First-principles data

LAK predicts that TiPd5Sb [P4/mmm] has an atomic volume of 17.9 Å^3/atom.
LDA gives MgAsTe [Pmn2_1] a theoretical VBM–CBM gap of 0.00 eV.
revTPSS gives W2IrNi [P4/mmm] an enthalpy of formation of -0.11 eV atom⁻¹.
rev-vdW-DF2 gives NbW2Mo [Fm-3m] (remark: without LO-TO splitting) an ω_max(Γ) of 247 1/cm.
r²SCAN predicts that K2MnCl4Br2 [I4/mmm] has a CBM effective mass of 0.69 m₀.
PBEsol gives Sc2BiAs [R-3m] a density of states N(E) averaged over approximately E_F ± 0.2 eV of 0.273 states/eV per atom, a Fermi velocity averaged over the Fermi surface of 5.713 10⁵ m/s, a Voigt–Reuss–Hill shear modulus of 39.06 GPa, an E_Hill of 100.4 GPa, a C11 of 123.3 GPa and a C12 of 45.88 GPa.
r²SCAN predicts that Pd4Se [P-42_1c] (+2.4% uniaxial strain along [001]) has a lattice parameter a of 5.222 Å, a unit-cell parameter c of 5.827 Å, a theoretical density of 10.55 g/cm3, a ⟨d_NN⟩ of 2.459 Å, a shortest Se–neighbor distance in the first coordination shell of 2.459 Å and a maximum first-shell bond length around selenium of 2.532 Å. When unstrained Pd4Se (P-421c) is measured, the density is 10.74 g/cm³ (pycnometry). When unstrained Pd4Se (tetragonal, P-421c) is measured, a = 5.232, c = 5.647 Å.
PET-OMat-S (machine-learned potential) predicts that AgGaGeSe4 [I-4] (remark: without LO-TO splitting) has an ω_max(Γ) of 258 1/cm.